{"formula": "C₂H₆Hg₂O₆S₂", "sg": "C2/c", "case": "at 6 GPa", "xc": "RS-DDH", "calculated band gap E_g [eV]": 5.27}
{"formula": "Hf₄InC₂Bi", "sg": "P6̄m2", "case": "on the lattice of Hf4InC2Sb", "xc": "DFT-LDA", "calculated band gap E_g [eV]": 0.00}